{"compound": "potassium metaphosphate (KPO₃)", "space_group": "P2₁/c", "method": "r2SCAN shifted to the HSE06 gap", "n_∞": 1.51, "ε_∞": 2.28, "real refractive index (589 nm)": 1.52, "long-wavelength refractive-index anisotropy": 0.022, "birefringence value (Δn) at λ = 589 nm": 0.023, "Abbe number V_d": 82, "experiment": "KPO3 (amorphous): refractive index 1.474 (at 546.1 nm)"}
{"compound": "AmTe2O5Br", "space_group": "I4/mmm", "method": "r2SCAN+rVV10 shifted to the HSE06 gap", "n_∞": 2.22, "ε_∞": 4.94, "real refractive index (589 nm)": 2.28, "long-wavelength refractive-index anisotropy": 0.145, "birefringence value (Δn) at λ = 589 nm": 0.157, "Abbe number V_d": 30}
{"compound": "B₂BaS₄", "space_group": "R3̄c", "method": "r2SCAN+rVV10 shifted to the HSE06 gap", "n_∞": 2.10, "ε_∞": 4.40, "real refractive index (589 nm)": 2.19, "long-wavelength refractive-index anisotropy": 0.359, "birefringence value (Δn) at λ = 589 nm": 0.418, "Abbe number V_d": 17}
{"compound": "La3BiO7", "space_group": "Cmcm", "method": "r2SCAN shifted to the HSE06 gap", "n_∞": 2.07, "ε_∞": 4.31, "real refractive index (589 nm)": 2.15, "long-wavelength refractive-index anisotropy": 0.015, "birefringence value (Δn) at λ = 589 nm": 0.012, "Abbe number V_d": 18}